First-principles data

## substrate-free MoS2 monolayer with sulfur vacancies on 1/16 of its top-face S sites and adsorbed SiH2Cl2, intact molecule, surface coverage 0.72 nm^-2
r²SCAN+rVV10 results
shortest nonbonded Si···S distance between adsorbate Si and surface S: 3.67 Å
maximum change in Si–Cl bond length upon adsorption: 0.006 Å
maximum change in Si–H bond length upon adsorption: -0.001 Å

## amorphous Al2O3 MIM capacitor with Pt(111) electrodes, Al atom (bonded to 6 O at 1.79 to 2.27 Å; 3.9 Å into the amorphous Al2O3 from the electrode's outer plane) in a stack
PBEsol ΔSCF on r²SCAN geometries results
remark: atoms' shifts narrowly missed their lab check; one small model of the interface; the shift's zero is unsure by a few tenths of an eV; the frozen core made Al's shifts 12% off in test molecules
EB − ⟨EB⟩ for Al 2p (average taken in amorphous Al2O3, 3–5.5 Å from the metal): -0.02 eV
initial-state contribution to the Al 2p core-level shift relative to the mean line in the amorphous Al2O3 at 3 to 5.5 Å from the metal: -0.11 eV
final-state contribution to the Al 2p core-level shift relative to the mean line in amorphous Al2O3 3 to 5.5 Å from the metal: 0.09 eV

## gaseous CrOCl⁺, triplet, cation of: chlorooxochromium
ωB97X-D3(BJ) results
remark: a ground state's spin is unsure
net Hirshfeld charge on the Cr atom: 1.12 e
net Hirshfeld charge on the O atom: -0.11 e
net Hirshfeld charge on the Cl atom: -0.02 e
Hirshfeld spin density on Cr: 2.26
Hirshfeld spin density on O: -0.32
Hirshfeld spin density on Cl: 0.06

## interfacial Ru in the Cu(111)/two-layer graphene coincidence supercell, substituting on the most open Cu site, one solute atom per 0.66 nm², matched at 12:13 surface cells, rotated by 16.1°, graphene strained by -1.5% and -1.5%
r²SCAN+rVV10 results
remark: not checked against measurements; an idealized interface, with no sites tried inside the graphene
segregation energy relative to a substitutional site in bulk Cu (negative = favorable segregation): 0.28 eV

## non-crystalline SiC hydrogenated to 42 at.% H (cell formula Si40C44H60), one NO molecule, at rest in the lowest-energy site of one cell, centered 2.91 Å from the nearest atom of the pristine glass, shortest contact O–H 2.60 Å
r²SCAN+rVV10 results
remark: the glass is a bond-switching model; the search can miss sites where the gas takes an electron or reacts
molecular Bader charge: -0.04 e
fraction of the free-molecule spin retained on the molecule: 0.99
intramolecular bond distance: 1.167 Å
maximum atomic displacement of the glass: 0.04 Å
strain energy E_strain of the host glass: 0.00 eV

## 4H-carborundum (No. 186), Sn substituting for Si, 4H polytype, hexagonal Si site, neutral charge state, orientationally averaged
HSE06 (partly with r²SCAN force constants) + T-matrix and Boltzmann transport results
remark: the same calculation in r2SCAN missed its lab check; from a small supercell, whose images affect the defect strongly
number density of defects degrading the 300 K lattice thermal conductivity by 10%: 1.2e+18 cm⁻³
number density of defects degrading the 300 K lattice thermal conductivity by 50%: 4.1e+19 cm⁻³

## gas-phase reaction MoOF4 + H2 → Mo(O)HF3 + HF
r²SCAN-D4//PBE0-D3(BJ) results
remark: not checked against measurements
one-step enthalpic barrier at 298 K, measured from the isolated reactants: 157.2 kJ/mol

## non-crystalline Ta2O5 with 4.7 surface OH groups per square nanometer, H2O adsorbed on a full inhibitor layer of (dimethylamino)trimethylsilane (bound by SiMe3(NMe2) + H* → SiC3H9* + C2H7N; 3.9 per nm²), in-plane cell area 1.27 nm²
transition-state theory on ωB97M-V//r²SCAN+rVV10 results
remark: r2SCAN+rVV10 missed its lab check on layers' densities and losses; one patch of a glass that a learned potential made; the slab has a lower form
activation energy of non-dissociative desorption at 250 °C (Arrhenius): 0.65 eV
log10 of the first-order rate constant for molecular desorption in s⁻¹ at 150 °C: 8.7
log10 of the first-order rate constant for molecular desorption in s⁻¹ at 250 °C: 10.2
log10 of the first-order rate constant for molecular desorption in s⁻¹ at 350 °C: 11.2
log10 of the first-order rate constant for molecular desorption in s⁻¹ at 450 °C: 11.9